Simulation summary

When tetragonal VCr4Mn5 [P4/mmm, tetragonal] is calculated with DFT-r2SCAN, the ⟨q_Bader⟩(V) is 0.54 e, the ⟨q_Bader⟩(Cr) is 0.15 e and the ⟨q_Bader⟩(Mn) is -0.23 e.